compound	symmetry	system	method	remark	result
a free-standing (111) film of 6 cation layers cut from polar orthorhombic (Pca21) Hf0.5Zr0.5O2	-	polar axis c, Hf and Zr in alternate planes, with 1 × (OH⁻ added on the positive face and H⁺ added on the negative face), doped with 1 Ti for Hf per 45 Å² cell, dopants in the outermost cation layer at the polarization's negative face	one-shot HSE06 on r²SCAN+rVV10 orbitals and geometries	the same calculation in r2SCAN+rVV10 missed its lab check	E_seg (vs. middle of the film, negative = favorable) -0.282 eV per Ti
Ta in the Σ = 5 (310) symmetric tilt boundary of fcc Ir, tilt axis [001]	-	substituting for Ir, 1.07 solute atoms per nm²	r²SCAN + Landauer transport	this method missed its lab check on pure metals' clean boundaries; may not be converged	segregation-induced change in GB specific resistance 0.053 fΩ m²; specific resistance (resistance × area) 0.842 fΩ m²; mean electron reflection probability 63.3 %; Landauer conductance per unit cross-sectional area 0.7513 ×10¹⁵ S/m²
an extra Co atom in amorphous GeO2	-	charge 0, mean over cells' lowest sites	DFT (r2SCAN)	a learned potential made the glass	atoms-in-molecules (AIM) charge on Co 1.38 e; total magnetization 3 Bohr magnetons
AlN	P63mc	ordered alloy with C on 1 of 8 N sites, wurtzite structure, neutral Al8N7C cell of symmetry Cm, in tension along [0001], other stresses relaxed	DFT (r2SCAN)	the structure may change to another form before the highest stress; the cell distorts with no load, and only one orientation of that was followed	lateral strain normal to both the tensile axis and [11-20] at 18.4% elongation -1.3 %
ZrCl4 adsorbed on bare WC(0001), ending in W	-	coverage 1.14 per nm², intact	r²SCAN+rVV10	partly dissociated, with a bond stretched by over 18%; at best metastable, as a reacted form is lower in r2SCAN+rVV10	q_ads (Bader, net) -0.77 e; adsorption-induced work function change -0.35 eV
GaAs	-	Ga-on-As antisite defect, net spin 0 μB at charge 0 and 1 μB at charge -1	hybrid DFT (HSE06)	the spin is unsure	ΔQ in the one-dimensional configuration coordinate diagram (0/-1) 3.38 amu^½ Å; maximum displacement of any atom between the q = 0 and q = -1 geometries 0.31 Å
AFE Pbca ZrO2 containing substitutional N (3.12% of anion sites) and compensating O vacancies (1.56% of O sites)	-	clamped to the polar phase's (001) plane at +2% biaxial strain, in its own lowest orientation, Zr32O61N2 cell	r²SCAN+rVV10	-	average Bader charge per Zr atom 2.67 e; average Bader charge per O atom -1.35 e; average Bader charge per N atom -1.68 e
interstitial Co in amorphous SrTiO3	-	charge 0, mean over cells	HSE06 on r²SCAN geometries	not checked against measurements; a learned potential made the glass; charge or spin leaves the guest in some cells	migration barrier over 10 Å from the lowest-energy site 1.16 eV
zircon-type HfSiO4	-	Hf-site Re	hybrid DFT (HSE06)	-	minimum Re–O interatomic distance in charge state 0 2.03 Å; Δr(Re) from the lattice site, q = 0 0.34 Å; minimum Re–O interatomic distance in charge state -1 2.09 Å; Δr(Re) from the lattice site, q = -1 0.00 Å; minimum Re–O interatomic distance in charge state -2 2.09 Å; Δr(Re) from the lattice site, q = -2 0.62 Å
anatase TiO2	I4_1/amd	Ti vacancy, net spin 1 μB at charge -1 and 0 μB at charge -2, in a metastable form at charge -1	DFT (r2SCAN)	one charge is never the lowest (negative U); the host also self-traps holes; from an extrapolated curve; such barriers missed their lab check, and real ones can be far lower	classical activation energy for hole capture at charge -2, from the CC diagram 0.02 eV; non-radiative hole-capture barrier by Marcus theory, starting from charge state -2 0.03 eV
formation of Cu(CH3N(CH3)CH2CH(CH2)O)(dmap) and H2 from Cu(dmap)2 and atomic hydrogen by gas-phase abstraction	-	dmap: 1-dimethylamino-2-propoxide	ωB97X-D3(BJ)	-	length of the new H-H bond in the second product 0.76 Å; H–H Mayer bond order (newly formed bond, second product) 1.00
the reaction CH2CHCHCH2* → CH2CHCHCH* + H* on Rh(100)	-	-	harmonic transition-state theory on optB88-vdW//rev-vdW-DF2	the same calculation in rev-vdW-DF2 missed its lab check on barriers	log10 of the forward rate constant in s⁻¹ at 200 °C 7.5; log10 of the forward rate constant in s⁻¹ at 300 °C 8.4; log10 of the forward rate constant in s⁻¹ at 400 °C 9.1; log10 of the backward rate constant in site⁻¹ s⁻¹ at 300 °C and unit coverages 8.2; log10 of the reactive sticking coefficient at 300 °C 0.0
ordered In0.125Al0.875N	Cm	In-site Re, an ordered alloy	G0W0 from r²SCAN + r²SCAN relaxation energies	spin-orbit coupling matters here, and is left out; less sure for a partly filled d or f shell; a charge may not be stable; an unsure finite-size correction; the host's gap may be too narrow; not converged with the cell's size; not checked against measurements	charge-state transition level (+4/+3) referenced to the VBM 0.25 eV
α-cristobalite SiO2(101) with 4.9 single silanols per nm²	-	reaction O-SiH2(NHtBu)* + O3 → O-SiH(NHtBu)(OOOH)* (oxidant's insertion; following O-H* + SiH2(NHtBu)2 → O-SiH2(NHtBu)* + tBuNH2; the grafted Si is bonded to one O of the surface), 1.63 nm² cell	HSE06-D3(BJ)//r²SCAN+rVV10	not checked against measurements; one determinant describes ozone poorly	activation barrier relative to the adsorbed state 0.26 eV; E_TS − E(separated reactants) 0.06 eV; reverse barrier 3.80 eV; ΔE‡_overall, largest rise from any state to a subsequent one 0.26 eV
initially bare TiN(100), then modified (N replaced by 2 O: 2.8 per nm²)	-	recoil ejection of TiO3 from the surface, kick along the outward normal to the group TiO3 as a whole with ligands that it shared with its neighbours, which has 3 Ti-N and 8 O-Ti bonds to the surface and whose Ti lies 1.64 Å below the highest atom, 0.71 nm² cell at 0 K, one trajectory after a recoil of 19.26 eV	r²SCAN molecular dynamics	-	rise in potential energy 8.57 fs into the simulation 1.75 eV; rise in potential energy 17.62 fs into the simulation 4.97 eV; rise in potential energy 27.25 fs into the simulation 7.57 eV; rise in potential energy 39.85 fs into the simulation 9.30 eV; rise in potential energy 54.91 fs into the simulation 12.16 eV; rise in potential energy 76.51 fs into the simulation 15.43 eV
monoclinic HfO2	P21/c	Mg on Hf's site next to Y on Hf's site, charge 0, spin 1/2, about C1 symmetry, nucleus: Hf with 7 O at 2.05 to 2.29 Å, 2.29 Å from the atom with the most spin	hybrid DFT (HSE06)	-	Voronoi spin population of the atom -0.005 electrons; d-orbital spin population in the atom's PAW sphere -0.005 electrons
the reaction AlH2(Cp)* → AlH2* + (Cp)* on Al-terminated Ni2Al3(10-11)	-	-	harmonic transition-state theory on RPBE//rev-vdW-DF2	an adsorbate's ring lies on the surface, and has nearly left its metal; an earlier saddle may be higher; no saddle was found on the path	log10 of the forward rate constant in s⁻¹ at 200 °C 13.0; log10 of the forward rate constant in s⁻¹ at 300 °C 13.1; log10 of the forward rate constant in s⁻¹ at 400 °C 13.1
HfO2 (amorphous) contacted on both sides by TiN(001)	-	Ti atom (bonded to 1 H at 1.76 Å and 5 N at 2.03 to 2.15 Å; bonded to the added H; in the electrode's outer plane) at interstitial H (1.6 Å into the amorphous HfO2 from the electrode's outer plane) in a stack	r²SCAN ΔSCF	atoms' shifts narrowly missed their lab check; one small model of the interface; the stack has a lower, rebuilt form; includes a wider rearrangement of the stack; atoms move off their sites	Ti 2p3/2 XPS peak position in binding energy (E_F = 0, calibrated to one measured peak) 454.90 eV; Ti 2p core-electron binding energy (CEBE) minus its mean inside the electrode without the defect -0.28 eV
the reaction TiCpCl3* → Ti(cyclo[CCHCHCHCH])Cl3* + H* on Al-terminated Al3Ti(110) precovered with 8.6 Cl per nm²	-	1.4 nm² cell	harmonic transition-state theory on RPBE//rev-vdW-DF2	the surface itself rearranges; the layer rearranges into a higher form than its reference, and a lower one may exist; may include a further rebuilding of the surface; the layer is metastable; may be too fast, as any rise to the separated fragments isn't counted	log10 of the reactive sticking probability at 300 °C, assuming no blocking by the layer -37.3
(100)-oriented molybdenum with 5.1 × 10¹⁴ sulfur atoms/cm² added to its bare surface	-	recoil ejection of Mo from the surface, kick along the outward normal to the Mo atom, which has 9 Mo-Mo and 2 Mo-S bonds to the surface and lies 1.06 Å below the highest atom, 0.79 nm² cell at 0 K	DFT (r2SCAN)	-	mean Mo-Mo anchoring bond length, pre-kick 2.93 Å; average Mo-S bond length to the surface before the kick 2.46 Å; Bader charge on the kicked Mo atom before the kick 0.32 e; mean Bader charge on the bonded Mo neighbors before the kick 0.20 e; mean Bader charge on the bonded S neighbors before the kick -0.97 e
amorphous GeO2	-	reaction Ge-O + HCl → Ge-Cl + H-O of one molecule with one Ge-O bond, at one 1.75 Å bond picked for a low transition state, with the attacked Ge bonded to 4 O, and the leaving O to 2 Ge at an angle of 119° to the bond	r²SCAN on r²SCAN+rVV10 geometries	not checked against measurements; a learned potential made the glass	encounter complex energy relative to the infinitely separated molecule and glass -0.25 eV
Ru(0001) (clean)	-	band of the skeletal bend at N bonded to two C, Ru and Ti (2 modes per cell) at the reacting site after the step Ti(NMe2)4 → Ti(NMe2)3* + NMe2*, 1.0 nm² cell	DFT-PBEsol	such values missed their lab check in r2SCAN+rVV10; the product may have lower forms	intensity-weighted harmonic frequency ΣI_iω_i/ΣI_i 450 cm⁻¹
amorphous InGaZnO_x (In/Ga/Zn molar ratio 10/1/1)	-	Ga atom (with a share of the trapped electrons; neighbours O at 1.85, 1.90 and 1.94 Å; nearest metal Ga at 2.67 Å; 1.68 Å from the defect) at an O vacancy (charge 0; the missing O was bonded to 2 Ga and 1 Zn; nearest metals Ga at 1.5 Å, Ga at 1.7 Å, Zn at 2.1 Å, Ga at 3.2 Å and In at 3.5 Å)	LAK ΔSCF on r²SCAN geometries	not checked against measurements; a learned potential made the glass; it may ionize in a larger cell	Ga 2p core-level binding energy shift relative to the Ga average in the defect-free film -0.79 eV
Mo2C	Pbcn	sulfur trapped by the molybdenum vacancy, S next to 4 Mo and 2 C, host C displaced off the lattice sites, including the vacancy's formation, S taken from S2 gas, removed Mo referred to the pure element	r²SCAN+rVV10 on rescaled r²SCAN geometries	not checked against measurements	solution energy without ZPE correction 1.91 eV; ZPE-corrected solution energy (ZPE from r2SCAN) 1.94 eV